First-principles data

Compound & Symmetry & System & Method & Result \\
\hline
AlAsSSe3 & No. 1 & -0.8% uniaxial deformation along [010] & HSE & theoretical VBM–CBM gap 1.95 eV \\
TaLaN2O & No. 14 & - & GGA-PBEsol & a 5.656 Å; cell parameter along the b axis 5.624 Å; c-axis lattice parameter 8.158 Å; theoretical density 9.313 g/cm^3; mean NN distance 2.110 Å; angle between the a and c axes of the conventional cell 90.05 deg \\